{"formula": "2H-MoSe2", "sg": "P63/mmc", "case": "La on Mo's site, with the pure elements as reservoirs", "xc": "HSE06 hybrid DFT", "remark": "a hybrid suits this metal reservoir poorly; not checked against measurements", "formation energy (E_F = E_g/2) [eV]": 1.03, "most stable charge state with the Fermi level at midgap [e]": -1, "defect formation energy of the -1 charge state for E_F at the valence band edge [eV]": 1.73, "defect formation energy of the -2 charge state for E_F at the valence band edge [eV]": 2.52, "defect formation energy of the -3 charge state for E_F at the valence band edge [eV]": 3.80}